First-principles data

r²SCAN with HSE06 band edges run on B-Nb₂O₅ in C2/c, Ni atom occupying a Nb lattice site, at the chemical-potential limit giving the lowest formation energy, Δμ(Ni) = -1.73 eV, Δμ(Nb) = -7.36 eV (elemental references) (remark: not checked against measurements) finished: formation energy with Fermi level at valence band top (charge -3) = 9.26 eV, formation energy with Fermi level in mid gap = 3.16 eV
HSE06 hybrid DFT run on HfSiO₄ in I4₁/amd, Bi atom occupying a Si lattice site, μi = μi(pure element) for every species (remark: an unsure finite-size correction; not checked against measurements) finished: formation energy with Fermi level at valence band top (charge -5) = 39.39 eV
r²SCAN+rVV10 with HSE06 band edges run on Ge₄SeS₃ in P1̄, interstitial Pd atom, ordered alloy, under the most favorable growth conditions for the defect, Δμ_Pd = -0.94 eV relative to the elemental phase (remark: a lower state may be missing; an unsure finite-size correction; not checked against measurements) finished: formation energy with Fermi level at valence band top (charge +4) = 1.40 eV
r²SCAN with HSE06 band edges run on FeSi-type RuSi, interstitial K atom, dopant-favourable growth limit, μ_K − μ_K(elemental) = 0 eV (remark: an unsure finite-size correction; a lower state may be missing; the guest may have taken a host atom's site; not checked against measurements) finished: formation energy with Fermi level at valence band top (charge +1) = 10.78 eV, formation energy with Fermi level at valence band top (charge 0) = 11.19 eV, formation energy with Fermi level in mid gap = 11.15 eV
r²SCAN with HSE06 band edges run on Aurivillius-phase SrBi₂Ta₂O₉ in Cmc2₁, Ga atom occupying a Sr lattice site, at the chemical-potential limit giving the lowest formation energy, Δμ(Ga) = -1.84 eV, Δμ(Sr) = -5.01 eV (elemental references) (remark: not checked against measurements) finished: formation energy with Fermi level at valence band top (charge +1) = -0.61 eV, formation energy with Fermi level at valence band top (charge 0) = 2.63 eV, formation energy with Fermi level at valence band top (charge -1) = 5.53 eV, formation energy with Fermi level in mid gap = 1.27 eV
r²SCAN+rVV10 with HSE06 band edges + a hydrogenic model with r²SCAN's band mass run on Al4Sb3As in P-43m, interstitial Ag, an ordered alloy, in the growth that favours it most, with chemical potentials relative to the elements of 0 eV for Ag (remark: a lower state may be missing; not checked against measurements) finished: formation energy with Fermi level at valence band top (charge 0) = 1.81 eV
r²SCAN+rVV10 with HSE06 band edges run on 3R-MoS₂, Au atom occupying a Mo lattice site, at the chemical-potential limit giving the lowest formation energy, Δμ(Au) = -0.18 eV, Δμ(Mo) = -2.97 eV (elemental references) (remark: the defect may not keep this charge in a larger cell; not checked against measurements) finished: formation energy with Fermi level at valence band top (charge +3) = 5.17 eV, formation energy with Fermi level at valence band top (charge +2) = 4.43 eV
r²SCAN+rVV10 with HSE06 band edges run on Al2SbAs in P-4m2, interstitial H, an ordered alloy, in the growth that favours it most, with chemical potentials relative to the elements of -0.71 eV for H (remark: a lower state may be missing; not checked against measurements) finished: formation energy with Fermi level at valence band top (charge +1) = 1.29 eV, formation energy with Fermi level at valence band top (charge -1) = 2.47 eV, formation energy with Fermi level in mid gap = 1.81 eV
r²SCAN with HSE06 band edges run on PbZrO₃ in Pbam, Nb atom occupying a Pb lattice site, 4h site, 8 O nearest neighbors, mean bond length 2.73 Å, growth limit giving the lowest formation energy, Δμ(Nb) = -4.46 eV and Δμ(Pb) = 0 eV vs. the elemental phases (remark: not checked against measurements) finished: formation energy with Fermi level at valence band top (charge +3) = -3.98 eV, formation energy with Fermi level at valence band top (charge +2) = -1.11 eV, formation energy with Fermi level at valence band top (charge +1) = 1.71 eV, formation energy with Fermi level at valence band top (charge 0) = 5.41 eV, formation energy with Fermi level at valence band top (charge -1) = 8.78 eV, formation energy with Fermi level at valence band top (charge -2) = 12.53 eV
r²SCAN+rVV10 with HSE06 band edges run on orthorhombic Sb2Se3 in Pnma, interstitial O, in the growth that favours it most, with chemical potentials relative to the elements of -2 eV for O (remark: a lower state may be missing; not checked against measurements) finished: formation energy with Fermi level at valence band top (charge +2) = 0.82 eV, formation energy with Fermi level at valence band top (charge +1) = 1.36 eV, formation energy with Fermi level at valence band top (charge 0) = 1.46 eV, formation energy with Fermi level at valence band top (charge -1) = 2.30 eV, formation energy with Fermi level at valence band top (charge -2) = 2.37 eV, formation energy with Fermi level in mid gap = 0.95 eV
r²SCAN+rVV10 with HSE06 band edges + a hydrogenic model with r²SCAN's band mass run on rock salt PbSe, Na atom occupying a Pb lattice site, at the chemical-potential limit giving the lowest formation energy, Δμ(Na) = -1.78 eV, Δμ(Pb) = -1.14 eV (elemental references) (remark: not checked against measurements) finished: formation energy with Fermi level at valence band top (charge 0) = -0.13 eV
HSE06 hybrid DFT run on MgAl₂O₄ spinel in Fd3̄m, interstitial Pt atom, μi = μi(pure element) for every species (remark: a lower state may be missing; the guest may have taken a host atom's site; a hybrid suits this metal reservoir poorly; not checked against measurements) finished: formation energy with Fermi level at valence band top (charge +4) = -2.96 eV, formation energy with Fermi level at valence band top (charge -2) = 19.55 eV